Calculated properties

* Ba7Ir6O19 (C2/m): r²SCAN volumetric mass density 8.65 g/cm3, energy above the lowest-energy combination of other phases 1 meV atom⁻¹, atomization energy per atom 5.37 eV atom⁻¹
* C4MgN8Sr2Zn (Pban, orthorhombic): r2SCANh optical permittivity ε_opt 3.43, lowest zone-centre optical mode frequency 46 cm^-1, highest phonon frequency at Γ with the non-analytical term correction 2262 cm^-1